Computed values

Q: What does DFT (PBEsol) give for a neutral Sc vacancy (site 3 of 3) in Sc5Ag4In [P4/mmm] (40-atom cell)?
A: The electronic density of states near the Fermi level (within about 0.4 eV) is 0.962 states/eV per atom.

Q: What does vdW-DF3-opt2 give for substitutional zirconium on the calcium site (Zr(Ca)) (next to 8 In, 3 Pt and 2 Sn) in Ca₂Pt₂In₃Sn [Cm] (1/8 substitution)?
A: The electronic density of states near the Fermi level (within about 0.4 eV) is 0.387 states/eV per atom.

Q: What does r2SCAN meta-GGA give for Ni₆CoCu₂In₆ [R-3]?
A: The electronic density of states near the Fermi level (within about 0.4 eV) is 0.591 states/eV per atom, the DOS spin polarization near EF is -12.10 %, the maximum spin magnetic moment on a single atom is 2.040 Bohr magnetons and the E_mix (ref. Ni₂CuIn₂ and Ni₂CoIn₂, both P-3m1) is -0.903 meV per atom.

Task: estimate the DFT (PBEsol) result for Ti5Pd2NiSi8 [Pm].
Answer: electronic density of states near the Fermi level (within about 0.4 eV) 0.464 states/eV per atom

Task: estimate the DFT (PBEsol) result for substitutional vanadium on the tantalum site in Ta₂Pd₃ [I4/mmm] (1/10 substitution).
Answer: electronic density of states near the Fermi level (within about 0.4 eV) 0.711 states/eV per atom

Q: What does DFT (PBEsol) give for Bi substituting for Te in kotulskite (PdTe) [P63/mmc] (1 in 16)?
A: The electronic density of states near the Fermi level (within about 0.4 eV) is 0.483 states/eV per atom.

Task: estimate the rev-vdW-DF2 result for substitutional magnesium on the hafnium site (Mg(Hf)) in HfB₂ [P-3m1] (1/18 substitution).
Answer: electronic density of states near the Fermi level (within about 0.4 eV) 0.077 states/eV per atom

Task: estimate the DFT (PBEsol) result for La substituting for Ca (next to 3 Ag, 6 P and 3 Zn) in Ca3Ag2Zn2P4 [P-3m1] (1 in 9).
Answer: electronic density of states near the Fermi level (within about 0.4 eV) 0.216 states/eV per atom

Task: estimate the DFT-LDA result for neutral antisite platinum on the gallium sublattice (Pt(Ga)) in Pt₂NiGa [P4/mmm] (simulation box of 32 atoms).
Answer: electronic density of states near the Fermi level (within about 0.4 eV) 1.002 states/eV per atom, DOS spin polarization near EF -0.35 %, total spin moment ms of the cell 0.122 Bohr magnetons and maximum spin magnetic moment on a single atom 0.011 Bohr magnetons

Task: estimate the mBEEF result for Sn substituting for Ga in NbCr4Ga [F-43m] (1 in 4).
Answer: electronic density of states near the Fermi level (within about 0.4 eV) 0.568 states/eV per atom

Q: What does SCAN give for LuScGe₂ [Pm]?
A: The electronic density of states near the Fermi level (within about 0.4 eV) is 0.455 states/eV per atom.

Q: What does DFT (PBEsol) give for a neutral cobalt-site vacancy (V(Co)) in Ti₄CoPd [P4/mmm] (simulation box of 24 atoms)?
A: The electronic density of states near the Fermi level (within about 0.4 eV) is 0.916 states/eV per atom, the DOS spin polarization near EF is -0.27 %, the total spin moment ms of the cell is 0.356 Bohr magnetons and the maximum spin magnetic moment on a single atom is 0.270 Bohr magnetons.

Q: What does HISS give for the neutral nitrogen interstitial (Nᵢ) in BaCo₂Ga₉ [P6/mmm] (simulation box of 24 atoms)?
A: The electronic density of states near the Fermi level (within about 0.4 eV) is 0.192 states/eV per atom.

Q: What does r2SCAN+D3(BJ)+SOC give for Pt3ZrTeSe7 [P3m1] (remark: doubtful: the average over energy may be far from the value at the Fermi level itself, and can even change the other way)?
A: The electronic density of states near the Fermi level (within about 0.4 eV) is 0.230 states/eV per atom.

Task: estimate the DFT (PBEsol) result for substitutional gallium on the germanium site (Ga(Ge)) in MgPt₇Ge₂Bi₂ [Fmmm] (1/4 substitution).
Answer: electronic density of states near the Fermi level (within about 0.4 eV) 0.566 states/eV per atom

Task: estimate the DFT (PBEsol) result for substitutional rhodium on the iridium site (Rh(Ir)) in alpha-Li₂IrO₃ (1/6 substitution).
Answer: electronic density of states near the Fermi level (within about 0.4 eV) 0.309 states/eV per atom